Crystal, Case, Functional, Remark, Transition-state Si–Br bond length for the bond being broken [angstrom], "Transition-state imaginary-mode wavenumber with immobile slab atoms, sign dropped [cm^-1]", net atomic Bader charges summed over the adsorbate in the transition state [e], Zero-point energy correction to the forward activation energy [eV]
the reaction SiBr2* → SiBr* + Br* on Si-terminated NbSi2(10-12) precovered with 15.6 Si per nm², 1.53 nm² cell, rev-vdW-DF2, the layer has a lower arrangement that the search missed; the surface itself rearranges; the layer is metastable, 2.98, 104, -0.57, -0.02